o-HfO2 (Pca2_1), pair made of interstitial H and a F substitutional on O (H_i–F_O), charge -1, spin 1/2, on the O site with 3 Hf at a mean 2.10 Å, about C1 symmetry, nucleus: Hf with 6 O at 2.10 to 2.41 Å, 1 F at 2.13 Å and 1 H at 2.19 Å, 3.52 Å from the atom with the most spin
functional: DD-PBE0 on HSE06 geometries
remark: hardly checked against measurements for such a metal; this charge is never the stable one; the electron may be partly the host's own; the orbital term is left out, and may be large; the isotropic part lacks core polarization
A_iso(¹⁷⁷Hf): 72.4 MHz
dipolar ¹⁷⁷Hf hyperfine coupling constant T (A∥ = a_iso + 2T): 6.93 MHz

HfZrO4 (Pc), La on Zr's site next to W on Hf's site, polar orthorhombic phase, Hf and Zr in alternate (001) planes, charge 0, spin 1/2, about C1 symmetry, nucleus: Hf with 7 O at 2.04 to 2.25 Å, 3.84 Å from the atom with the most spin
functional: r2SCAN on HSE06 geometries
remark: hardly checked against measurements for such a metal; the isotropic part lacks core polarization
A_iso(¹⁷⁷Hf): 4.31 MHz
dipolar ¹⁷⁷Hf hyperfine coupling constant T (A∥ = a_iso + 2T): 0.45 MHz